Computed values

Crystal  Symmetry  System  Method  Remark  Result
CH3C(C)(CH3)NH2(a) → CH3C(C)CH3(a) + NH2(a) on the molybdenum (110) surface  -  -  harmonic transition-state theory on RPBE//rev-vdW-DF2  -  log10 of the forward rate constant in s⁻¹ (200 °C) 6.2; log10 of the forward rate constant in s⁻¹ (300 °C) 7.5; log10 of the forward rate constant in s⁻¹ (400 °C) 8.4; log10 of the backward rate constant in s⁻¹ (300 °C, per site at unit coverages) 0.4
NiSi  #62  interstitial phosphorus diffusion, at rest P takes a site of Ni and pushes that atom out, at the highest saddle for diffusion along [010], P next to 4 Si and 6 Ni  r²SCAN  rough, from a coarse k-mesh  relaxation volume 16.1 Å³
surface step CHCHCHCHCHO* + O* → CHCHCHCCHO* + OH* on the (111) face of iridium  -  -  rev-vdW-DF2  -  C-H distance in the transition state (breaking bond) 1.33 Å; H-O distance in the transition state (forming bond) 1.32 Å; magnitude of the transition state's imaginary frequency (rigid slab) 1312 cm-1; net Bader charge on the adsorbate in the transition state -1.11 e; zero-point correction to the forward barrier -0.15 eV
underdense amorphous InGaZnO4 of density 5.53 g/cm³  -  O atom (bonded to 1 In and 2 Ga; 2.67 Å from the defect) at an O vacancy holding two H (charge 0; as two H on metals; the missing O was bonded to 2 In, 1 Ga and 1 Zn; nearest metals Ga at 1.7 Å, Zn at 2.1 Å, In at 2.5 Å, In at 2.8 Å and Ga at 2.9 Å)  r²SCAN  such values missed their lab check; a learned potential made the glass  quadrupole coupling C_Q of ¹⁷O 5.62 MHz; field-gradient asymmetry η 0.50
transition state of the gas-phase silylation Ni(CH2CHCH2)Cp + Si2H6 → Ni(SiH3)Cp + SiH3CH2CHCH2  -  on the S = 0 spin surface  ωB97X-D3(BJ)  -  Ni-C distance (breaking bond) 2.08 Å; Ni-C Mayer bond order (breaking bond) 0.42; Si-Si distance (breaking bond) 3.11 Å; Si-Si Mayer bond order (breaking bond) 0.11; Ni-Si distance (forming bond) 2.22 Å; Ni-Si Mayer bond order (forming bond) 0.80
neutral C atom interacting with a neutral S atom in vacuum  -  b = 0 trajectory on the lowest electronic state found, as a function of relative translational energy  scalar-relativistic r2SCAN  not checked against measurements  distance of closest approach (at 1000 eV) 0.3021 Å
PH3 adsorbed on fluorinated rutile SnO2(110) with 4.7 terminal and 4.7 bridging F per nm²  -  associative (non-dissociative) adsorption at 0.78 nm⁻²  r2SCAN+rVV10  at best metastable, as a reacted form is lower in r2SCAN+rVV10  shortest nonbonded distance from adsorbate P to surface Sn 3.77 Å; largest change in P-H bond length on adsorption -0.012 Å
Zr-substituted anatase TiO2 (5 Zr on Ti sites per 8 formula units)  -  single stress-free SQS cell, P2, axes as in undistorted anatase, a ≤ b  PBEsol on r2SCAN+rVV10 geometries  this method missed its lab check  optical permittivity along a 5.34; optical permittivity along b 5.34; optical permittivity along c 4.93
pristine Ru(0001)  -  reaction Hf(NMe2)4 → C8H23HfN4* + H* (by C-H scission; Hf(NMe2)4 = tetrakis(dimethylamido)hafnium) at a full inhibitor layer of ethanethiol (bound by EtSH → C2H5S* + ½ H2; 6.3 per nm²), surface cell area 1.57 nm²  r2SCAN+rVV10  -  reacting C-H distance at the transition state 1.75 Å; reacting H-Ru distance at the transition state 1.84 Å; reacting C-Ru distance at the transition state 3.56 Å
fluorinated alpha-Al2O3(0001), 15.3 F/nm²  -  top Al atom (originally bonded to 3 O and 3 F) carrying 1 CH3CN, 1.37 nm² supercell  r2SCAN+rVV10  a state may be metastable  Bader charge of the Al atom 2.62 e; total Bader charge of the ligands 0.06 e; outward displacement of the Al atom 1.93 Å; length of the Al atom's shortest bond to the surface 1.69 Å; number of the Al atom's remaining bonds to the surface 2
Ta2N  #164  r2SCAN-optimized geometry  HSE06 + Boltzmann transport with a constant mean free path  the same calculation in r2SCAN missed its lab check  ordinary weak-field Hall coefficient at 295 K (negative if electron-like) (field along a) -0.254 ×10⁻¹⁰ m³/C; ordinary weak-field Hall coefficient at 295 K (negative if electron-like) (field along c) -1.60 ×10⁻¹⁰ m³/C; ordinary weak-field Hall coefficient at 295 K (negative if electron-like) (averaged over directions) -0.705 ×10⁻¹⁰ m³/C
the gas-phase dissociative ionization e⁻ + SbH2(SiMe3) → SbH2 + SiMe3⁺ + 2 e⁻  -  -  B2GP-PLYP-D3(BJ)//ωB97X-D3(BJ)  not checked against measurements  thermochemical threshold energy at 0 K 8.78 eV
a 6-atom Cu cluster on bare Si0.5Ge0.5(100), with buckled dimers (p(2×2))  -  lowest form found, unreacted with the surface  GGA-PBEsol  the same calculation in r2SCAN+rVV10 missed its lab check; an atom lies within the surface; rests on an intact structure that is metastable against reacting with the surface  energy to detach one atom as an isolated adatom 0.78 eV
hexagonal GaN  -  gallium vacancy neighboring a nitrogen vacancy, most stable geometry for each charge state  HSE  not checked against measurements  transition level above valence band (0/-1) 1.41 eV; pressure coefficient of the transition level's height above the valence band (0/-1) -62 meV/GPa; pressure coefficient of the transition level's depth below the conduction band (0/-1) 100 meV/GPa
polar dissociation of an isolated GeH(OH) molecule to Ge(OH)⁺ and H⁻ by electron impact  -  -  CCSD(T)//ωB97X-D3(BJ)  not checked against measurements  thermochemical threshold energy at 0 K 9.03 eV
m-HfO2  -  substitutional tin on the hafnium site neighboring nitrogen in an interstitial position, charge -1, on the O site with 3 Hf at 2.04 to 2.14 Å, atom: N with 1 O at 1.45 Å, 1 Sn at 2.06 Å and 2 Hf at 2.12 to 2.22 Å, part of the defect  PBEsol ΔSCF on r2SCAN geometries  such values missed their lab check  core-level N 1s binding-energy shift (relative to N on O's site at charge -1) 2.26 eV
O vacancy capturing one H in amorphous In-Ga-O (In:Ga = 1:1)  -  total charge -1, r(H–Ga) = 1.70 Å, r(H–In) = 2.01 Å, r(H···O) = 2.40 Å to the nearest O  r²SCAN  a learned potential made the glass; this method's wavenumbers just missed their lab check  highest harmonic wavenumber of H 1533 cm-1; Bader charge of H -0.50 e
TaPd2  Immm  (110) top surface, current in that plane and perpendicular to [1-10], single crystal with fully diffuse surfaces  r2SCAN + a Boltzmann size-effect model  not checked against measurements; its bulk resistivity comes from a calculation that missed its lab check  square-wire resistivity at 295 K (5 nm wide) 74.8 μΩ cm; square-wire resistivity at 295 K (10 nm wide) 53.6 μΩ cm; square-wire resistivity at 295 K (20 nm wide) 42.0 μΩ cm
(Sr, Sn) co-doped layered hexagonal GaN with 8.33% Sr and 8.33% Sn on the cation sites, layers held flat  -  σ = 0, single SQS configuration, Ga40Sr4Sn4N48  r2SCAN+rVV10  not checked against measurements  lattice constant a 3.416 Å; lattice constant c 4.751 Å
α-quartz SiO2(10-10) with 7.6 vicinal silanols per nm²  -  band of the torsion of OH bonded to Si (mixed with the motion of the slab's own bonds; skeletal bend at Si bonded to four O; 5 modes per cell), 1.3 nm² surface cell  GGA-PBEsol  such values missed their lab check in r2SCAN+rVV10; less sure, as it couples to atoms that were held  harmonic wavenumber (intensity-weighted mean) 829 cm-1
PtYAs  #194  r2SCAN-optimized geometry  PBEsol + Boltzmann transport with a constant mean free path  the same calculation in r2SCAN missed its lab check; so anisotropic that a polycrystal's value can lie far from the mean  ordinary weak-field Hall coefficient at 295 K (negative if electron-like) (field along a) -5.83 ×10⁻¹⁰ m³/C; ordinary weak-field Hall coefficient at 295 K (negative if electron-like) (field along c) 21.3 ×10⁻¹⁰ m³/C; ordinary weak-field Hall coefficient at 295 K (negative if electron-like) (averaged over directions) 3.21 ×10⁻¹⁰ m³/C
AlTi  #123  brittle cleavage parallel to the (001) crystallographic plane, CuAu-type (L1_0), complementary Ti and Al terminations, layers 2.03 Å apart before cleavage  r²SCAN  not checked against measurements; r2SCAN probably overstates the clean faces' magnetism  relaxed work of separation (both faces together, in the 1×1 cell) 4.50 J/m²; rigid work of separation (both faces together, unrelaxed) 4.60 J/m²; peak traction (in rigid separation) 25.1 GPa; opening at the peak traction 0.8 Å; rigid work of separation per broken bond 0.57 eV
hydroxylated bixbyite In2O3(111), with 3.4 bridging OH per nm², after adsorbing 4.5 HCl per nm²  -  1.78 nm² cell  r2SCAN+rVV10  a rebuilt layer, which a real surface needn't reach  highest occupied level of the slab's upper half (relative to vacuum) -7.53 eV; lowest unoccupied level of the slab's upper half (relative to vacuum) -5.91 eV
ferroelectric orthorhombic ZrO2  -  substitutional chlorine on the oxygen site, 4a site, nearest neighbours 3 Zr + 1 O, d_avg = 2.23 Å  r²SCAN  -  unpaired electrons (charge +1) 0.0; unpaired electrons (charge 0) 1; unpaired electrons (charge -1) 0.0
Ce-doped polar orthorhombic Hf0.5Zr0.5O2 (Pca2₁) with Ce on 6.25% of cation sites  -  epitaxially strained to the (001) plane of the polar phase at +2% biaxial strain, in its own lowest-energy orientation, single Hf15Zr15Ce2O64 SQS  r²SCAN  not checked against measurements  energy relative to the polar Pca21 film -12.2 meV per formula unit
α-TeO2  #92  carbon in an interstitial position  G0W0 from r2SCAN + r2SCAN relaxation energies  a lower state may be missing; the host's gap may be too narrow; not converged with the cell's size; not checked against measurements  transition level above valence band (0/-1) 3.45 eV
amorphous HfSiO4  -  reaction Si-O + H2O → Si-OH + H-O of one molecule with one Si-O bond, at one 1.62 Å bond picked as typical, with the attacked Si bonded to 4 O, and the leaving O to 2 Si at an angle of 140° to the bond  transition-state theory on r2SCAN+rVV10  not checked against measurements; a learned potential made the glass; other bonds change too; the highest of 2 saddles; includes the molecule's move from another atom, where it may react more easily; rough, as the saddle's unstable mode wasn't resolved; no tunnelling or back reaction  log10 of the prefactor in s⁻¹ (including the zero-point term, 25 °C) 12.5; log10 of the prefactor in s⁻¹ (including the zero-point term, 400 °C) 12.3; log10 of the prefactor in s⁻¹ (including the zero-point term, 900 °C) 12.3
neutral Ti atom interacting with a neutral I atom in vacuum  -  lowest electronic state found, relative to the separated-atom limit  scalar-relativistic CCSD(T)  not checked against measurements  interaction energy (0.9 Å apart) 269.5 eV; interaction energy (1 Å apart) 182.3 eV; interaction energy (1.1 Å apart) 122.1 eV; interaction energy (1.2 Å apart) 81.60 eV; interaction energy (1.3 Å apart) 55.69 eV; interaction energy (1.4 Å apart) 37.67 eV
Ga-doped wurtzite Al0.75Sc0.25N with Ga on 8.33% of cation sites  -  (0001) film, +1% biaxial strain, Al32Sc12Ga4N48 SQS cell, homogeneous polarization switching via the h-BN-like structure  r2SCAN+rVV10  -  spontaneous polarization (half the charge switched along c) 112.1 μC/cm²; mean travel of the anions relative to the cations 1.052 Å; effective charge of an anion over its travel -3.04 e
N on S's site in free-standing monolayer MoS2 (2H) under 2% biaxial compression  -  -  dielectric-dependent range-separated hybrid r2SCAN  -  most stable charge with Fermi level in mid gap -1 e; highest stable charge 1 e; lowest stable charge -1 e
perovskite SrTiO3 with 3 Sr replaced by Ba in a supercell of 4 formula units  -  lowest arrangement found, (001) film at -2% biaxial strain, space group P4mm  DD-PBE0 on r2SCAN+rVV10 geometries  not checked against measurements; for one orientation of the dopants  theoretical band gap 3.4 eV
wurtzite GaN alloyed with Be and Sn at 12.5% and 12.5% of the cation sites, respectively  -  σ = 0, single SQS configuration, Ga36Be6Sn6N48  GGA-PBEsol  not checked against measurements  lattice constant a 3.182 Å; lattice constant c 5.169 Å